DFT results

Ti4AlCO2 (space group P63/mmc) was studied in DFT (r2SCAN), where its compression modulus equals 193 GPa.
Within DFT (r2SCAN), ZnIrF6 (space group R-3) is found to have a compression modulus of 39 GPa.
Ca6Ag2Zn (space group Fmmm) was studied in DFT (r2SCAN), where its compression modulus equals 28 GPa.
Ag2GeTe3 (space group Imm2) was studied in r2SCAN+rVV10, where its compression modulus equals 47 GPa.
La3PdSi3 (space group C2/m) was studied in DFT (r2SCAN), where its compression modulus equals 74 GPa.
Within DFT (r2SCAN), Pb3Mg3(TeO6)(PO4)2 (space group P321) is found to have a compression modulus of 77 GPa.
Al6Ge5 (space group R-3c) was studied in DFT (r2SCAN), where its compression modulus equals 74 GPa.
C12H8CdN8S2 (space group P-1) was studied in r2SCAN+rVV10, where its compression modulus equals 17 GPa.
Within r2SCAN+U, Fe7O8 (space group P-1) is found to have a compression modulus of 156 GPa.
Within r2SCAN+U, Ni5Sb(PO4)6 (space group R3) is found to have a compression modulus of 104 GPa.
Y3ZnN (space group Cmcm) was studied in DFT (r2SCAN), where its compression modulus equals 80 GPa.
Within DFT (r2SCAN), Pd5Ag5Au2 (space group C2/m) is found to have a compression modulus of 143 GPa.
Within DFT (r2SCAN), Heusler Co2MnGa (space group Fm-3m) is found to have a compression modulus of 194 GPa.
Pt5Cu3 (space group R-3m) was studied in DFT (r2SCAN), where its compression modulus equals 233 GPa.
Within DFT (r2SCAN), Pd8Bi2As (space group P4/mmm) is found to have a compression modulus of 142 GPa.
C16H14CdN6S4 (space group P-1) was studied in r2SCAN+rVV10, where its compression modulus equals 16 GPa.